First-principles data

We ran DFT (PBE) on silver mercury oxide (Ag2HgO2) (space group P43212) and found that its calculated bandgap energy is 0.47 eV. When MoF5 (space group C2/m) is calculated with r²SCAN+U, the calculated bandgap energy is 1.89 eV. When CsRbTl2F4 (space group I4/mmm) is calculated with HSE06 hybrid DFT, the calculated bandgap energy is 3.71 eV. We ran DFT (PBE) on TaNi3 (space group Pmmn) and found that its calculated bandgap energy is 0.00 eV. When Fe2TeO6 (space group P42/mnm) is calculated with r2SCAN meta-GGA, the calculated bandgap energy is 1.44 eV. When cesium silver bismuth iodide (Cs2AgBiI6) (space group P-3m1) is calculated with an optimally tuned hybrid with spin-orbit coupling, the calculated bandgap energy is 2.94 eV. We ran DFT (PBE) on intermetallic LaIr3Zn4 (space group P4/mmm) and found that its calculated bandgap energy is 0.00 eV. When cobalt iron gallium selenide (Co3FeGaSe6) (space group P63) is calculated with r2SCAN meta-GGA, the calculated bandgap energy is 0.68 eV. When radium strontium molybdenum oxide (Ra2SrMoO6) (space group R-3) (start: r²SCAN) is calculated with GW (G₀W₀@r²SCAN), the calculated bandgap energy is 3.84 eV. We ran r²SCANh on Lu3AgSiS7 (space group P63) and found that its calculated bandgap energy is 3.15 eV. We ran r²SCAN+D3 on strontium gallium selenide (SrGa2Se4) (space group Ama2) and found that its calculated bandgap energy is 2.42 eV. We ran r²SCAN+D4 on C4N4S (space group Cm) and found that its calculated bandgap energy is 3.54 eV.